At the HSE06 (CP2K, on relaxed structures) level, the Si jump around site 16 (Si-O-Si bond angles of 139° and 152°) along O-Si⁴⁺-O in Si(111)/SiO₂ interface model A shows a formation energy referenced to the atom in crystalline Si of 4.22 eV, a final-state energy relative to the initial state of the hop of 0.513 eV and a diffusion barrier of 2.22 eV.
According to a tunnelling model on r2SCAN (VASP, relaxed, spin orbit: False), antimony incorporated interstitially in an amorphous Ti₀.₅₀Si₀.₅₀ film contacting Si (site 1 of sample 1, with 1 titanium and 8 silicon neighbors) has a base-10 logarithm of the contact resistivity in Ω·cm² of -9.34.
According to r2SCAN (our DFT code, on a learned potential's structure, coarse mesh), a Σ5(310) grain boundary in Cu (structure 2) has an interfacial energy of the grain boundary of 1.30 J/m².
At the a tunnelling model on r2SCAN (VASP, relaxed) level, substitutional Sn on Si site 3 (1 Ti and 4 Si neighbors) in layer 2 of the a-Ti₀.₆₂Si₀.₃₈/Si interface (sample 1) shows a base-10 logarithm of the contact resistivity in Ω·cm² of -9.22.
According to the mean of r2SCAN and BEEF-vdW, oxygen on a monolayer of Tc on Pt(111) at +2% strain has an adsorption energy ΔE_O at θ = 1/4 ML of -3.99 eV, a differential adsorption energy of oxygen on going from 1/4 to 1/2 monolayer of -3.49 eV, an energy of adsorption of additional oxygen from 1/2 up to 1 monolayer coverage of -3.07 eV, a Φ(1/4 ML) − Φ(clean) of -0.11 eV, a surface-normal vibrational wavenumber of O at 1/4 ML of 439 cm-1 and an energy change ΔE for reversing the order of the top two layers beneath an oxygen adlayer of 0.59 eV atom⁻¹.
According to PET-MAD (a learned potential), a Σ11(332) grain boundary in Cu with S for its tight atom has an average segregation energy per defect of -0.0457 eV, an interfacial energy of the grain boundary of 0.744 J/m² and a GB excess volume of 0.824 Å.
According to r2SCAN (VASP, unrelaxed), Ga for Si in the film (site 5, with 5 Ti and 3 Si as neighbours) at a contact of amorphous Ti0.50Si0.50 on Si, sample 1 has an impurity segregation energy from the bulk of -0.63 eV and an electron SBH shift of 0.0173 eV.
At the r2SCAN (VASP, relaxed) level, As for Ge in the film (site 24, with 7 Ti as neighbours) at a contact of amorphous Ti0.50(Si,Ge)0.50 on Si0.5Ge0.5, wide sample 6 shows an impurity segregation energy from the bulk of -1.39 eV, an electron SBH shift of -0.0171 eV and a volume expansion caused by the dopant of 0.586 Å³.
At the PET-MAD (a learned potential) level, chemisorbed oxygen on Al(111) with +7.5% lattice strain shows an adsorption energy ΔE_O at θ = 1/4 ML of -5.37 eV, a differential adsorption energy of oxygen on going from 1/4 to 1/2 monolayer of -5.83 eV, an energy of adsorption of additional oxygen from 1/2 up to 1 monolayer coverage of -6.43 eV and a surface-normal vibrational wavenumber of O at 1/4 ML of 349 cm-1.
According to HSE06+SOC, substitutional P on Si site 1 (2 Ge and 2 Si neighbors) in layer 5 of the a-Ti₀.₃₃(Si,Ge)0.67/Si₀.₅Ge₀.₅ interface (sample 2) has an impurity segregation energy from the bulk of -0.656 eV and an electron SBH shift of -1.30 eV.
At the HSE06 (VASP, on a learned potential's structure) level, F migration in charge state -1 along Si³⁺-O-Si⁴⁺ at the Si(111)/SiO₂ interface under -2.4% strain (model A, across site 22, Si-O-Si angle 141°) shows a defect formation energy relative to the atom in c-Si and an equally charged host of -3.10 eV and a final-state energy relative to the initial state of the hop of 1.75 eV.
At the PET-MAD (a learned potential, unrelaxed) level, substitutional In on Si site 3 (2 Ti and 3 Si neighbors) in layer 1 of the a-Ti₀.₅₀Si₀.₅₀/Si interface (sample 10) shows an impurity segregation energy from the bulk of -0.666 eV.